Computed values

Formula; Case; Functional; Remark; Result
F-covered NiAl(110) (9.7 F/nm² on the terrace); etch step *NiF + *F → NiF2(g) (the Ni is an adatom, and takes F from the terrace), 0.92 nm² supercell; RPBE//r²SCAN+rVV10; not checked against measurements; reaction energy to the most stable adsorbed product state found -0.09 eV
amorphous ternary oxide containing gallium and zinc in a mole ratio of 1 to 5; Zn atom (bonded to 4 O at 1.94 to 2.08 Å), sample 2, generated by quenching, no defect introduced; HSE06 on r²SCAN geometries; "such values missed their lab check; a learned potential made the glass"; ⁶⁷Zn quadrupolar coupling constant C_Q 23.2 MHz
gaseous Ir(cod)⁻; triplet, anion of: (1,5-cyclooctadiene)iridium; ωB97M-V//ωB97X-D3(BJ); -; electronic energy of the singlet state with respect to the triplet state 0.20 eV
Sc-doped layered hexagonal GaN (25% of cation sites, layers held flat); in-plane lattice fixed to that of wurtzite (0001) at +2% biaxial strain, one Ga36Sc12N48 special quasirandom structure; HSE06 on r²SCAN+rVV10 geometries; not checked against measurements; "valence-band maximum (VBM) position vs. that of the WZ film, with energies lined up at the anions 0.64 eV; anion-aligned CBM shift from the wurtzite film 0.30 eV"